First-principles data

At the RPBE//rev-vdW-DF2 level, the elementary step NbCl4* + * → NbCl3* + Cl* on NbSi2(10-12) with Si termination (remark: this method puts whole depositions too far uphill; the surface itself rearranges) shows a reaction energy (each species adsorbed separately) of -0.77 eV. At the rev-vdW-DF2 level, the elementary step BHOC(CH3)(CHC(CH3)(O))* → BOC(CH3)(CHC(CH3)(O))* + H* over the Cu(111) slab (remark: not checked against measurements) shows a reaction energy (each species adsorbed separately) of 0.01 eV. According to RPBE//rev-vdW-DF2, the reaction Ru(dmbd)(CO)3* + O* → Ru(CO)3* + CH3C(CH2)C(CH3)CH2O* on Ru(10-15) (dmbd: 2,3-dimethylbutadiene) (remark: this method puts whole depositions too far uphill) has a reaction energy (each species adsorbed separately) of -0.69 eV. At the optB88-vdW//r2SCAN+rVV10 level, the reaction Mo(CO)6 → MoC6O6(NH2)* (in which the surface's Si-N bond parts, with what it took from the surface in brackets) at a full inhibitor layer of HCOOH (bound by HCOOH + NH2* → CHO2* + NH3; 4.3 per nm²), less one molecule per cell, on a-Si3N4 with 4.3 NH2/nm² and 4.3 NH/nm² (1.16 nm² of surface per supercell) (remark: not checked against measurements; its edge-sharing tetrahedra may be unusually reactive; one patch of a glass that a learned potential made; the slab has a lower form) shows a reaction energy (from the separated reactants to the adsorbed products) of -0.85 eV. At the RPBE//rev-vdW-DF2 level, cyclo[C(CHC)CHCHCHCH]* + * → cyclo[C(CHC)CCHCHCH]* + H* over Ir(111) (remark: not checked against measurements) shows a reaction energy (each species adsorbed separately) of 0.58 eV. At the optB88-vdW//r2SCAN+rVV10 level, the reaction O-H* + RuO4 → O-RuO3(OH)* on amorphous MoO3 with 4.1 OH/nm² (model of the native oxide on Mo) (1.46 nm² of surface per supercell) (remark: not checked against measurements; one patch of a glass that a learned potential made) shows a reaction energy (from the separated reactants to the adsorbed products) of 0.34 eV. At the RPBE//rev-vdW-DF2 level, scission of surface-bound Al(C2H5)Cl into surface-bound AlCl and C2H5 on the Al/Co termination of CoAl(110) (remark: this method puts whole depositions too far uphill) shows a reaction energy (each species adsorbed separately) of -0.03 eV. At the rev-vdW-DF2 level, the reaction MoCp(CO)2* → Mo(CO)2* + (Cp)* on Mo(110) (remark: this method puts whole depositions too far uphill) shows a reaction energy (each species adsorbed separately) of 0.60 eV. At the optB88-vdW//rev-vdW-DF2 level, Al(C2H5)3F* + RuF4* -> Al(C2H5)2F* + Ru(C2H5)F4* on Al-terminated RuAl (100) (remark: this method puts whole depositions too far uphill) shows a reaction energy (each species adsorbed separately) of -0.10 eV. At the r2SCAN+rVV10//rev-vdW-DF2 level, splitting of chemisorbed SiCl3 into adsorbed SiCl2 and a chlorine adatom on Si-terminated WSi2(112) with the tetragonal structure (remark: not checked against measurements) shows a reaction energy (each species adsorbed separately) of -0.46 eV. At the HSE06-D3(BJ)//r2SCAN+rVV10 level, the reaction O-H* + Zr(NMe2)4 → O-Zr(NMe2)3* + HNMe2 (Zr(NMe2)4 = tetrakis(dimethylamido)zirconium) on methylated amorphous SiO2 with 2.8 Si-CH3/nm² and 1.4 OH/nm² (model of SiOCH) (1.45 nm² of surface per supercell) (remark: not checked against measurements; one patch of a glass that a learned potential made; the slab may have a lower form) shows a reaction energy (from the separated reactants to the adsorbed products) of -2.44 eV, a reaction energy (from the separated reactants to the separated products) of -1.78 eV and a desorption energy of the gaseous product of 0.66 eV. At the RPBE//rev-vdW-DF2 level, the surface reaction TiHCl3_ads + H_ads → TiCl3_ads + H2_ads on Al-terminated Al3Ti(110) (remark: this method puts whole depositions too far uphill) shows a reaction energy (each species adsorbed separately) of 0.37 eV.